Calculated properties

When monoclinic Ru2Co2Al7 in C2/m, No. 12 is calculated with MACE-MPA-0 (machine-learned potential) (remark: doubtful: it relaxed to a cell whose proportions differ from the given one's by over 8%), the lowest q = 0 optical phonon frequency ν_opt (minus sign if imaginary) is 86.25 cm-1. When rhombohedral Ru3Co2Ag5 in R-3m, No. 166 is calculated with MACE-MPA-0 (machine-learned potential) (remark: without LO-TO splitting), the maximum zone-center phonon frequency (no LO-TO splitting) is 220 cm-1. When Ca2HgO3 in P-3m1 is calculated with r2SCAN meta-GGA, the effective mass of electrons is 0.40 mₑ. We ran PBEsol+DMFT on CoNiAgCu in Pmm2 and found that its theoretical energy gap is 0.00 eV. When Co2Ag in I4/mmm is calculated with PET-OMat-S (machine-learned potential), the C44 is 72.90 GPa, the Poisson's ratio νH in the Hill approximation is 0.321, the aggregate compressional wave velocity VP is 4.621 km s⁻¹, the speed of sound (shear waves, polycrystal) is 2.373 km s⁻¹ and the ΘD (elastic) is 334.4 K. When tetragonal zinc sulphide (ZnS) in P4_2/mnm, No. 136 is calculated with DD-r2SCANH, the theoretical energy gap is 3.95 eV. In the lab, ZnS (phase not stated) shows a band gap of 3.67 eV (direct). We ran rVV10 on bromoform (CHBr3) in P63 (at 8 GPa) and found that its effective mass of electrons is 0.69 mₑ. When LaAgIn2Al in I-4m2 is calculated with WC, the D(E) averaged from about 0.2 eV below to about 0.2 eV above EF is 0.284 states/eV per atom.